Calculated properties

crystal & symmetry & system & theory & non-dissociative CO adsorption energy for structures optimised and evaluated with a machine-learning interatomic potential [eV] \\
\hline
MnNi$_{5}$ & #65 & (131) facet & PET-MAD & -2.38 \\